With PET-MAD-S 1.6 (machine-learned potential), we obtain for Al6NP5 (P3m1) a frequency of the lowest Γ-point optical mode (negative values denote imaginary frequencies) of 69.42 cm^-1.
Calculations on Pb3SnS4 (R-3m) (+2.4% biaxial strain in the (0001) plane, other dimensions held) with SevenNet-0 (machine-learned potential) yield a frequency of the lowest Γ-point optical mode (negative values denote imaginary frequencies) of -81.71 cm^-1.